Computed values

- rock-salt SnSe (Fm-3m), -4.5% uniaxial strain along [111]: GGA-PBEsol lattice parameter a 5.919 Å, D_calc 6.349 g/cc, mean nearest-neighbor separation 2.959 Å, shortest center-to-vertex distance in the Se coordination polyhedron 2.959 Å, longest Se bond length in the first coordination shell 2.959 Å, mean lateral strain ε_lat 1.643 % [expt.: unstrained SnSe (halite, Fm-3m): a = 6.02 Å (298 K); unstrained SnSe (orthorhombic, Pnma): density = 6.18 g/cm³]
- V2Pd8NiRu (C2/m), uniaxial strain ∥ [010]: +0.8%: r²SCAN lattice parameter a 8.939 Å, unit cell dimension b 8.251 Å, unit-cell edge length c 4.655 Å, D_calc 10.97 g/cc, mean nearest-neighbor separation 2.664 Å, shortest center-to-vertex distance in the Pd coordination polyhedron 2.652 Å